DFT results

Hf2Sn [No. 139]; hybrid DFT (HSE06); electronic density of states near the Fermi level (within about 0.2 eV) 0.294 states/eV per atom; mean Fermi speed 4.439 10⁵ m/s; G_Hill 60.86 GPa; Young's modulus (Voigt–Reuss–Hill average) 156.1 GPa; elastic constant C11 165.2 GPa; elastic constant C12 120.5 GPa
Zr4AlC2As [P-6m2]; HSE03; electronic density of states near the Fermi level (within about 0.2 eV) 0.405 states/eV per atom
Al2CFHf4 [No. 164], with the lattice vectors of Hf4Al2CN; DFT-PBEsol; electronic density of states near the Fermi level (within about 0.2 eV) 0.376 states/eV per atom
LaSiTa [No. 129], with the lattice vectors of LaZrSi; mBEEF; electronic density of states near the Fermi level (within about 0.2 eV) 0.743 states/eV per atom
Hf2NZr [No. 65], under uniaxial strain of +2.4% in the [010] direction; WC; electronic density of states near the Fermi level (within about 0.2 eV) 0.480 states/eV per atom; mean Fermi speed 3.684 10⁵ m/s
Cu2Ni [No. 12]; DFT-PBEsol; electronic density of states near the Fermi level (within about 0.2 eV) 0.731 states/eV per atom
Cu4YZn2 [No. 139]; WC; electronic density of states near the Fermi level (within about 0.2 eV) 0.470 states/eV per atom
Cu2Zn3 [R-3m], on the lattice of Pd2Zn3; vdW-DF-C09; electronic density of states near the Fermi level (within about 0.2 eV) 0.229 states/eV per atom
Ba2CP2Sc2 [No. 139], with the lattice vectors of Ba2Sc2P2O; HISS; electronic density of states near the Fermi level (within about 0.2 eV) 0.168 states/eV per atom
Ag4BCu2Sc2 [No. 139]; MS1; electronic density of states near the Fermi level (within about 0.2 eV) 0.655 states/eV per atom
A15 AuNb3, +3% biaxial strain parallel to (111); HISS; electronic density of states near the Fermi level (within about 0.2 eV) 1.069 states/eV per atom; elastic strain energy 22.74 meV/atom; mean in-plane stress σ∥ (positive = tensile) 7.064 GPa
CoPtSe4 [No. 10], under uniaxial strain of -1.5% in the [010] direction; DFT-PBEsol; electronic density of states near the Fermi level (within about 0.2 eV) 0.366 states/eV per atom